Computed values

With r²SCAN, we obtain for VW<sub>2</sub>TiO<sub>8</sub> (space group Cm) (remark: doubtful: it includes the strain energy of another functional's geometry) an energy of formation of -2.46 eV per atom. With r2SCAN+rVV10, we obtain for CdMg<sub>2</sub>Cl<sub>6</sub> (space group P-31m) an energy of formation of -1.93 eV per atom. Calculations on Ru<sub>9</sub>W<sub>2</sub>Ta (space group P-3m1) with GGA-PBE (remark: doubtful: it includes the strain energy of another functional's geometry) yield an energy of formation of -0.07 eV per atom. With GGA-PBEsol, we obtain for GaK<sub>3</sub>Cl<sub>6</sub> (space group Fm-3m) an energy of formation of -1.65 eV per atom. With GGA-PBE, we obtain for Zr<sub>2</sub>Hf<sub>5</sub>N<sub>7</sub> (space group R-3m) an energy of formation of -1.74 eV per atom. Calculations on orthorhombic NiGe (space group Pnma) with r²SCAN (remark: doubtful: it includes the strain energy of another functional's geometry) yield an energy of formation of -0.26 eV per atom. Calculations on TeSe3O12 (space group P-1) with MACE-MPA-0+D3(BJ) (machine-learned potential) yield an energy of formation of -0.49 eV per atom. Calculations on Hg3Zn2Se2Te3 (space group R3m) with LDA (remark: doubtful: it includes the strain energy of another functional's geometry) yield an energy of formation of -0.19 eV per atom. With MACE-MPA-0 (machine-learned potential), we obtain for Al<sub>2</sub>AsBi (space group P3m1) an energy of formation of -0.13 eV per atom. Calculations on Sn<sub>2</sub>CuAu (space group Pnnm) with WC (remark: doubtful: it includes the strain energy of another functional's geometry) yield an energy of formation of -0.05 eV per atom. Calculations on NaCl-type RbH with r²SCAN (remark: doubtful: it includes the strain energy of another functional's geometry) yield an energy of formation of -0.26 eV per atom. Experimentally, it has a formation enthalpy of -52.3 kJ/mol (single crystal, 298 K). Calculations on Al<sub>6</sub>P<sub>4</sub>SbAs (space group Cm) with GGA-PBE (remark: doubtful: it includes the strain energy of another functional's geometry) yield an energy of formation of -0.50 eV per atom. Calculations on Ga<sub>4</sub>ZnCdO<sub>8</sub> (space group F-43m) with MACE-MPA-0 (machine-learned potential) yield an energy of formation of -1.85 eV per atom. Calculations on Ga<sub>3</sub>In<sub>3</sub>AsPSb<sub>4</sub> (space group Cm) with r²SCAN (remark: doubtful: it includes the strain energy of another functional's geometry) yield an energy of formation of -0.25 eV per atom. Calculations on Fe2P-type Pd<sub>2</sub>Si with PET-MAD-S 1.6 (machine-learned potential) yield an energy of formation of -0.69 eV per atom. In the lab, it shows a formation enthalpy of -240 kJ/mol (298 K). With LDA, we obtain for a two-dimensional (2D) nanosheet of MoSeTe (space group R3m) (1L) an energy of formation of -0.38 eV per atom. Calculations on Mg<sub>4</sub>Na<sub>4</sub>Sb<sub>3</sub>P (space group Cm) with MACE-MPA-0 (machine-learned potential) yield an energy of formation of -0.36 eV per atom. Calculations on Mn<sub>2</sub>BaSb<sub>2</sub> (space group I4/mmm) with SevenNet-l3i5 (machine-learned potential) (remark: not the ground state) yield an energy of formation of -0.35 eV per atom. With r²SCAN, we obtain for GaYO<sub>3</sub> (space group R-3c) (remark: doubtful: it includes the strain energy of another functional's geometry) an energy of formation of -2.98 eV per atom. With SevenNet-l3i5 (machine-learned potential), we obtain for V<sub>3</sub>Al<sub>3</sub>N<sub>8</sub> (space group R3) an energy of formation of -0.86 eV per atom. Calculations on CoFeB (space group Fmmm) with PW91 (remark: doubtful: it includes the strain energy of another functional's geometry) yield an energy of formation of -0.24 eV per atom. With MACE-MPA-0 (machine-learned potential), we obtain for TiZrHf<sub>2</sub>Sr<sub>4</sub>O<sub>12</sub> (space group P4/m) an energy of formation of -3.44 eV per atom. With GGA-PBE, we obtain for Zn<sub>2</sub>PdPt (space group Cmcm) (remark: doubtful: it includes the strain energy of another functional's geometry) an energy of formation of -0.54 eV per atom. With SevenNet-0 (machine-learned potential), we obtain for Zr<sub>2</sub>SrBaO<sub>6</sub> (space group P4/mmm) an energy of formation of -3.24 eV per atom.